## amorphous SiO2, one Cl2 molecule
transition-state theory on r2SCAN+rVV10 results
remark: not checked against measurements; a learned potential made the glass; uncertain by an order of magnitude or more; a real film may be far more permeable
decadic logarithm of the gas permeability coefficient in mol/(m s Pa), low-concentration limit, 200 °C, median of 5 model cells: -29.7
decadic logarithm of the gas permeability coefficient in mol/(m s Pa), low-concentration limit, 400 °C, median of 5 model cells: -25.7
decadic logarithm of the gas permeability coefficient in mol/(m s Pa), low-concentration limit, 900 °C, median of 5 model cells: -21.5

## methylated silica glass (SiCOH) with three Si atoms for every two methyl groups (simulation cell Si$_{27}$C$_{18}$O$_{45}$H$_{54}$), one Cl2 molecule
transition-state theory on PBE0-D3(BJ) on r2SCAN+rVV10 geometries results
remark: not checked against measurements; the glass is a bond-switching model; may hold only below about 10^5 Pa; for the intact gas, which may also react with the glass; uncertain by an order of magnitude or more; a real film may be far more permeable; in some cells a lower path may be missing, or the top is approximate, as no saddle converged, or what the saddle joins is unconfirmed
decadic logarithm of the gas permeability coefficient in mol/(m s Pa), low-concentration limit, 25 °C, median of 5 model cells: -22.8

## hydrogen-free a-SiOC containing 9 at.% carbon (Si$_{42}$C$_{10}$O$_{64}$ cell), one CO2 molecule
transition-state theory on PBE0-D3(BJ) on r2SCAN+rVV10 geometries results
remark: not checked against measurements; the glass is a bond-switching model; may hold only below about 10^3 Pa; for the intact gas, which may also react with the glass; uncertain by an order of magnitude or more; a real film may be far more permeable; in some cells one of the path's saddles is unconfirmed, so the barrier may be too low
decadic logarithm of the gas permeability coefficient in mol/(m s Pa), low-concentration limit, 25 °C, median of 5 model cells: -23.6